First-principles data

Compound	Symmetry	Case	Method	Remark	Result
rutile ruthenium(IV) oxide	-	-	r2SCAN	-	elongation of the Wulff shape 1.19; Wulff shape flatness 1; fractional area of the dominant set of symmetry-equivalent faces on the Wulff polyhedron 55.3 %; area-weighted mean surface energy from the Wulff construction 1.41 J m⁻²; formation energy E_f of 5 nm NPs -1.069 eV/atom; sphericity of the Wulff shape 0.89
ZnIn2Te4	I-4	-	an optimally tuned hybrid (PBE-based)	-	tuned short-range Hartree–Fock exchange fraction 30.0 %; spread of the WF selected for tuning 3.37 Å²
tetragonal digallium pentatelluride	I4/m, #87	neutral missing Te atom	r2SCAN+rVV10	-	total magnetic moment difference (cell with one vacancy minus perfect cell) 0.64 μ_B
tetragonal MgHgS2	P-4m2, #115	-	r2SCAN+rVV10	-	enthalpy of formation -0.9 eV/atom
C5N6	P3221	-	r2SCAN	-	enthalpy of formation 0.6 eV/atom
tetragonal TiTa2W2Cu2	I4/mmm, #139	-	r2SCAN	-	density 13.81 g/cm3; E_hull (compound itself excluded from the hull) 328 meV per atom; E_coh 6.12 eV/atom; electronic density of states at the Fermi level N(E_F) 0.75 per eV per atom
orthorhombic W15RhC16	Fmm2, #42	-	r2SCAN	-	enthalpy of formation -0.1 eV/atom
orthorhombic ErSiH (130)	Cmcm, #63	-	r2SCAN	-	E_surf 1.0 J m⁻²
orthorhombic SrCa2WN4	Pbca, #61	-	r2SCAN	-	enthalpy of formation -1.3 eV/atom
cubic Zr2RuOs	Fm-3m, #225	-	r2SCAN	-	shear modulus G 100 GPa; elastic modulus (E) 257 GPa
monoclinic Mg2HgTe3	Cc, #9	-	a fit to the RPA's screening (on r2SCAN's bands)	-	inverse screening length 1.10 Å⁻¹
rhombohedral MgCd4Te5	R3m, #160	-	r2SCAN+rVV10	-	shear modulus G 13 GPa; elastic modulus (E) 36 GPa
Bi4Se2S	R-3m	-	r2SCAN+D4	-	atomic volume 30 A^3/atom
tetragonal AcAu3Si (112)	I4mm, #107	-	r2SCAN	-	adsorption energy of intact H2O (r²SCAN) -0.93 eV
orthorhombic VCr2AlB4	Pmmm, #47	-	r2SCAN	-	atomic volume 9 A^3/atom
cubic LuRh3C	Pm-3m, #221	-	r2SCAN+rVV10	-	density 11.90 g/cm3; E_hull (compound itself excluded from the hull) 27 meV per atom; E_coh 6.54 eV/atom; electronic density of states at the Fermi level N(E_F) 0.08 per eV per atom
tetragonal PaRu2Al	P4/mmm, #123	-	r2SCAN	-	K_0 195 GPa
tetragonal CeMn2Ge4O12	P4/nbm, #125	-	r2SCAN+U	-	largest site-resolved magnetic moment 4.21 μ_B; J_s 0.00 T; FM stabilisation energy against the most favourable competing order -2 meV per magnetic atom
Sr3V5O12	Ia-3d	transition: Curie	HSE06 fit to orders, Monte Carlo	-	Curie temperature T_C from exchange parameters fitted to HSE06 energies of magnetic configurations 66 K
Zr24P8H	P2	(10-1) surface	r2SCAN+rVV10	-	WF 3.1 eV
cubic Ti6Ir7Ga16	Fm-3m, #225	-	r2SCAN	-	enthalpy of formation -0.6 eV/atom
triclinic La10Bi8O27	P1, #1	-	G0W0 from r2SCAN (with r2SCAN's spin-orbit coupling added)	-	calculated lowest direct energy gap at the G0W0 level including spin–orbit interaction 2.61 eV; calculated energy difference between the lowest direct and fundamental quasiparticle gaps (G₀W₀ including spin–orbit coupling) 0.00 eV
triclinic Ba4VN4	P-1, #2	-	r2SCAN	-	density 5.31 g/cm3; E_hull (compound itself excluded from the hull) 26 meV per atom; E_coh 4.59 eV/atom
trigonal YPt17O36	P-3m1, #164	-	optB86b-vdW	-	total magnetic moment per atom 0.0 Bohr magnetons per atom
orthorhombic Rb2Zn5As4 (001)	Cmcm, #63	-	r2SCAN	-	E_surf 0.4 J m⁻²
triclinic AgHf7O16 (010)	P1, #1	-	r2SCAN	may be polar	E_surf 1.1 J m⁻²
Cd2CoTeO6	P21/c	neutral O vacancy, O-rich	r2SCAN+U	-	ΔE_f 3.2 eV
rhombohedral LiPdSn2	R3m, #160	-	r2SCAN+rVV10	-	K_0 63 GPa
tetragonal Y2ZrN3 (001)	I4/mmm, #139	-	RPBE	on (001), N next to Y, H to N	final-state energy E_FS for NH3 dissociation (adjacent fragments, RPBE) -0.08 eV
orthorhombic Sc12MgCo5	Immm, #71	-	r2SCAN	-	K_0 70 GPa
triclinic Ag2CdZn3Ga2S8	P1, #1	neutral missing Ag atom	r2SCAN	-	total magnetic moment difference (cell with one vacancy minus perfect cell) 0.00 μ_B
tetragonal Ba4ZrNb9O18	I4/mmm, #139	-	r2SCAN	-	calculated energy band gap 0.0 eV